DFT results

With DFT-HSE06, we obtain for MnMoP2(11-20) (P63/mmc) (4.8 Å thick film) a calculated energy band gap of 0.00 eV. Calculations on Zr2Pt2AlBi(110) (I-42d) (6.7 Å thick film) with DFT-HSE06 yield a calculated energy band gap of 0.00 eV. Calculations on Cs2InBr5 (I4mm) with WC yield a calculated energy band gap of 2.52 eV. With HISS, we obtain for TlAt (Fm-3m) a calculated energy band gap of 2.37 eV. Calculations on the (101) surface of Sc5Co4Cu (P4/mmm) (12.0 Å film) with HSE12s yield a calculated energy band gap of 0.00 eV. With DFT-PBEsol, we obtain for Y4AgIn(110) (P4/mmm) (7.5 Å thick film) a calculated energy band gap of 0.00 eV. With HSE03, we obtain for HfSbTe4 (C2/m) a calculated energy band gap of 0.00 eV. With HISS, we obtain for CoCu3(010) (C2/m) (7.4 Å thick film) a calculated energy band gap of 0.00 eV. Calculations on Ir2NiGe4(110) (C2/m) (10.1 Å thick film) with DFT-HSE06 yield a calculated energy band gap of 0.00 eV. Calculations on Nb2CSb(11-20) (R-3m) (11.4 Å thick film) with DFT-PBEsol yield a calculated energy band gap of 0.00 eV. With DFT (LDA), we obtain for VRhMn2Se8 (P-1) a calculated energy band gap of 0.00 eV. Calculations on BaMgAuSi2 (F222) with MS2 yield a calculated energy band gap of 0.00 eV. Calculations on Ta4Ga2N (Pbam) with HSE12s yield a calculated energy band gap of 0.00 eV. Calculations on MgBiS2Br(100) (C2/m) (12.6 Å thick film) with HISS yield a calculated energy band gap of 2.36 eV. Calculations on CaMg2CdTe3Se (Immm) with DFT-r2SCAN yield a calculated energy band gap of 0.90 eV. With DFT-PBEsol, we obtain for FeCo4Pd6Cu (Pmm2) a calculated energy band gap of 0.00 eV. With HSE12s, we obtain for FeCoGa (I4mm) a calculated energy band gap of 0.00 eV. With HSEsol+SOC, we obtain for Ta2IrAl3(10-10) (P63/mmc) (13.3 Å thick film) a calculated energy band gap of 0.00 eV. Calculations on a 2D sheet of As2O3 (P21) (N = 2 layers) with HSE12 yield a calculated energy band gap of 5.28 eV. When bulk As2O3 (phase not stated) is measured, the band gap is 4.0 eV (approximate value). With DFT-PBEsol, we obtain for RaF2(111) (Fm-3m) (11.0 Å thick film) a calculated energy band gap of 5.72 eV. Calculations on HgZnTe2 (P3m1) with WC (remark: doubtful: so small a gap may close between the k-points) yield a calculated energy band gap of 0.02 eV. With HSE12, we obtain for IrCuZnGa(100) (I-4m2) (9.5 Å thick film) a calculated energy band gap of 0.00 eV. With DFT-HSE06, we obtain for L12 TiPt3(311) (Pm-3m) (5.9 Å thick film) a calculated energy band gap of 0.00 eV. Calculations on the (10-10) surface of MnCuGa (P-62m) (20.1 Å film) with DFT-HSE06 yield a calculated energy band gap of 0.00 eV. With DFT-PBEsol, we obtain for the (001) surface of Au8CuIn2 (Immm) (5.9 Å film) a calculated energy band gap of 0.00 eV. With DFT-PBEsol, we obtain for the (100) surface of Ag2ZnIn (I4/mmm) (6.2 Å film) a calculated energy band gap of 0.00 eV. Calculations on the (110) surface of Zr3Cu4Al2 (C2/m) (7.6 Å film) with DFT-PBEsol yield a calculated energy band gap of 0.00 eV. Calculations on HoTiGe (P4/nmm) with HSE12 yield a calculated energy band gap of 0.00 eV. Calculations on the (010) surface of Sc7Ge2Te2 (Imm2) (6.9 Å film) with optB88-vdW yield a calculated energy band gap of 0.00 eV. With DFT-HSE06, we obtain for ScNbB3 (Cmcm) a calculated energy band gap of 0.00 eV. Calculations on CaMgIn(100) (Pnma) (7.7 Å thick film) with DFT-HSE06 yield a calculated energy band gap of 0.00 eV. With HISS+SOC, we obtain for a 2D sheet of Cd2SnBr6 (C2/m) (N = 2 layers) a calculated energy band gap of 3.70 eV.